First-principles data

| formula | system | theory | remark | result |
|---|---|---|---|---|
| underdense amorphous InGaZnO4 of density 4.75 g/cm³ | O atom (bonded to 3 In and 1 Zn; 2.64 Å from the defect) at an O vacancy holding one H (charge +1; as H on metal; the missing O was bonded to 3 In; nearest metals In at 2.0 Å, In at 2.2 Å, In at 2.3 Å, Ga at 3.2 Å and Zn at 3.6 Å) | LAK on r2SCAN geometries | such values missed their lab check; a learned potential made the glass | quadrupole coupling C_Q of ¹⁷O -1.86 MHz |
| amorphous 10:1:1 indium-gallium-zinc oxide | O atom (bonded to 3 In; 2.86 Å from the defect) at an O vacancy holding one H (charge +1; as H on metal; the missing O was bonded to 3 In; nearest metals In at 2.1 Å, In at 2.2 Å, In at 2.3 Å, In at 3.5 Å and In at 3.8 Å) | r²SCAN | such values missed their lab check; a learned potential made the glass | quadrupole coupling C_Q of ¹⁷O 5.89 MHz; field-gradient asymmetry η 0.27 |